Simulation summary

compound & case & functional & remark & result \\
\hline
GaAs(110) with one OH on each surface Ga atom and one H on each surface As atom & C atom (in C3H9Si; bonded to 3 H and Si; one of 3 alike) of the adsorbed product of the step O-H* + SiMe3(NMe2) → O-SiMe3* + HNMe2, coverage 0.74 per nm² & PBEsol ΔSCF on r2SCAN+rVV10 geometries & not checked against measurements; the surface is metastable, as it has a lower form; the product may have lower forms & XPS chemical shift of C 1s with respect to C bonded to 3 H and one Si in gaseous (dimethylamino)trimethylsilane -1.15 eV \\
clean monoclinic HfO$_{2}$($\bar{1}$11) surface & C atom (bonded to H, 2 C and Ru, and to Hf of the surface) of intact adsorbed Ru(EtCp)2, coverage 0.76 per nm² & r2SCAN ΔSCF on r2SCAN+rVV10 geometries & not checked against measurements & core-level C 1s binding-energy shift (relative to C bonded to H, 2 C and Ru in gaseous Ru(EtCp)2, 1.43, 1.43 and 2.18 Å from its heavy neighbours) -0.03 eV; initial-state part of the C 1s shift (relative to C bonded to H, 2 C and Ru in gaseous Ru(EtCp)2, 1.43, 1.43 and 2.18 Å from its heavy neighbours) 1.04 eV; final-state (screening) part of the C 1s shift (relative to C bonded to H, 2 C and Ru in gaseous Ru(EtCp)2, 1.43, 1.43 and 2.18 Å from its heavy neighbours) -1.07 eV \\
clean Cu(111) surface & C atom (bonded to O and Ru, and to Cu of the surface; one of 2 alike) of intact adsorbed tricarbonyl(1,3-cyclohexadiene)ruthenium, coverage 1.14 per nm² & RPBE ΔSCF on r2SCAN+rVV10 geometries & not checked against measurements; at best metastable, as a reacted form is lower & core-level C 1s binding-energy shift (relative to C bonded to O and Ru in gaseous Ru(chd)(CO)3, after adding the adsorbate-free surface's work function) -2.26 eV \\
uncovered (111) face of CoSi$_{2}$ with a terminal silicon–cobalt–silicon trilayer & C atom (bonded to 2 O and C) of intact adsorbed acetic acid, coverage 0.91 per nm² & PBEsol ΔSCF on r2SCAN+rVV10 geometries & not checked against measurements; at best metastable, as a reacted form is lower & binding-energy shift ΔE$_{B}$ of the C 1s level from that of C bound to 2 O and one C in gaseous AcOH after addition of the adsorbate-free surface's work function φ -2.34 eV \\
amorphous Al2O3 with 7.2 OH per nm² & C atom (bonded to 3 H and C) of intact adsorbed butanal, coverage 0.90 per nm² & PBEsol ΔSCF on r2SCAN+rVV10 geometries & not checked against measurements; one small patch, and a learned potential made the glass; the surface is metastable, as it has a lower form & core-level C 1s binding-energy shift (relative to C bonded to 3 H and C in gaseous butanal) -0.21 eV \\
am-InGaZnO$_{4}$ with a surface OH concentration of 6.9 per nm² & C atom (bonded to 3 H and Al; C-Al 2.00 Å; one of 2 alike) of intact adsorbed AlMe3, coverage 0.86 per nm² & HSE06 ΔSCF on r2SCAN+rVV10 geometries & not checked against measurements; one small patch, and a learned potential made the glass; the surface is metastable, as it has a lower form; at best metastable, as a reacted form is lower & C 1s core-electron binding energy shift (ΔCEBE) relative to C attached to 3 H and Al in an isolated Al(CH3)3 molecule -1.56 eV \\
clean Rh(111) surface & C atom (in C2H5; bonded to 3 H and C) of the adsorbed product of the step ZnEt2 → ZnEt* + Et*, coverage 1.01 per nm² & RPBE ΔSCF on r2SCAN+rVV10 geometries & not checked against measurements; the product may have lower forms & C 1s binding energy shift relative to C bonded to 3 H and C in gas-phase diethylzinc, after adding the work function of the adsorbate-free surface -1.58 eV \\
clean Ru(0001) surface & C atom (in C2H5; bonded to 2 H and C, and to 3 Ru of the surface) of reacted GaEt3 (split into C2H5Ga (on Ru) and 2 × C2H5 (on Ru)), coverage 0.99 per nm² & r2SCAN ΔSCF on r2SCAN+rVV10 geometries & not checked against measurements; other products may be lower & core-level C 1s binding-energy shift (relative to C bonded to 2 H, C and Ga in gaseous GaEt3, after adding the adsorbate-free surface's work function) 0.02 eV; initial-state part of the C 1s shift (relative to C bonded to 2 H, C and Ga in gaseous GaEt3, after adding the adsorbate-free surface's work function) 3.03 eV; final-state (screening) part of the C 1s shift (relative to C bonded to 2 H, C and Ga in gaseous GaEt3, after adding the adsorbate-free surface's work function) -3.01 eV \\
(101)-oriented α-cristobalite SiO$_{2}$ with a single-silanol surface concentration of 4.9 × 10¹⁴ cm⁻² & C atom (in a molecule with no bond to the surface; bonded to 2 H and 2 C) of intact adsorbed EtCOOH, coverage 0.61 per nm² & PBEsol ΔSCF on r2SCAN+rVV10 geometries & not checked against measurements & core-level C 1s binding-energy shift (relative to C bonded to 2 H and 2 C in gaseous EtCOOH) -0.36 eV \\
clean Mo(110) surface & C atom (bonded to 2 O, and to 2 Mo of the surface) of intact adsorbed CO2, coverage 0.89 per nm² & r2SCAN ΔSCF on r2SCAN+rVV10 geometries & not checked against measurements; at best metastable, as a reacted form is lower & shift in C 1s core ionisation energy (binding energy plus adsorbate-free surface work function) relative to carbon attached to 2 O in CO$_{2}$ gas -7.44 eV; initial-state C 1s CLS vs C bonded to 2 O in CO$_{2}$(g), after adding Φ of the adsorbate-free surface -1.59 eV; screening contribution ΔE$_{scr}$ to the C 1s XPS shift from C with 2 O nearest neighbours in CO$_{2}$ vapour, after adding the surface's pre-adsorption work function -5.85 eV \\
Si(111), with one H on each top Si atom & C atom (in C5H3F6O2; bonded to H and 2 C) of reacted hexafluoroacetylacetone (enol) (turned into C5H3F6O2 (with H from the slab, on Si)), coverage 0.87 per nm² & PBEsol ΔSCF on r2SCAN+rVV10 geometries & not checked against measurements; other products may be lower & ΔE$_{B}$(C 1s) relative to C bound to H and 2 C in gaseous H(hfac) -2.36 eV \\
pristine (001) facet of C54-type TiSi$_{2}$ & C atom (bonded to 3 H and Al, and to Ti of the surface; one of 2 alike) of intact adsorbed AlMe2(OiPr), coverage 0.64 per nm² & PBEsol ΔSCF on r2SCAN+rVV10 geometries & not checked against measurements; the thin slab distorts; the surface is metastable, as it has a lower form; a bond of the surface opens & C 1s core-level shift vs. C bonded to 3 H and Al in gaseous AlMe2(OiPr) (adsorbate-free surface work function added) -1.67 eV \\
clean (110)-oriented RuAl surface & C atom (bonded to 3 H and N; one of 2 alike) of intact adsorbed SiH3(NMe2), coverage 1.00 per nm² & r2SCAN ΔSCF on r2SCAN+rVV10 geometries & not checked against measurements; at best metastable, as a reacted form is lower & core-level C 1s binding-energy shift (relative to C bonded to 3 H and N in gaseous SiH3(NMe2), after adding the adsorbate-free surface's work function) -1.00 eV; initial-state part of the C 1s shift (relative to C bonded to 3 H and N in gaseous SiH3(NMe2), after adding the adsorbate-free surface's work function) 1.23 eV; final-state (screening) part of the C 1s shift (relative to C bonded to 3 H and N in gaseous SiH3(NMe2), after adding the adsorbate-free surface's work function) -2.23 eV \\
clean W(110) surface & C atom (bonded to H and 2 C, and to W of the surface; one of 2 alike) of intact adsorbed PhSH, coverage 0.88 per nm² & r2SCAN ΔSCF on r2SCAN+rVV10 geometries & not checked against measurements; at best metastable, as a reacted form is lower & core-level C 1s binding-energy shift (relative to C bonded to H and 2 C in gaseous PhSH, 1.39 and 1.39 Å from its heavy neighbours, after adding the adsorbate-free surface's work function) -1.52 eV; initial-state part of the C 1s shift (relative to C bonded to H and 2 C in gaseous PhSH, 1.39 and 1.39 Å from its heavy neighbours, after adding the adsorbate-free surface's work function) 1.24 eV; final-state (screening) part of the C 1s shift (relative to C bonded to H and 2 C in gaseous PhSH, 1.39 and 1.39 Å from its heavy neighbours, after adding the adsorbate-free surface's work function) -2.76 eV \\
surface-hydroxylated anatase TiO$_{2}$(001) (4.7 OH_t/nm²) & C atom (in C2H6In; bonded to 3 H and In; one of 2 alike) of the adsorbed product of the step O-H* + InMe3 → O-InMe2* + CH4, coverage 0.78 per nm² & HSE06 ΔSCF on r2SCAN+rVV10 geometries & not checked against measurements; the real surface's full reconstruction is left out; the product may have lower forms & C 1s core-electron binding energy shift (ΔCEBE) from C attached to 3 H and one In in gaseous Me3In -0.50 eV \\
Ir(111), with a quarter layer of O in fcc hollows (2×2) & C atom (bonded to O and 2 C, and to O of the surface) of intact adsorbed acetylacetone (enol), coverage 0.98 per nm² & PBEsol ΔSCF on r2SCAN+rVV10 geometries & not checked against measurements; a bond of the surface opens & core-level C 1s binding-energy shift (relative to C bonded to O and 2 C in gaseous Hacac, 1.31, 1.38 and 1.49 Å from its heavy neighbours, after adding the adsorbate-free surface's work function) -0.40 eV \\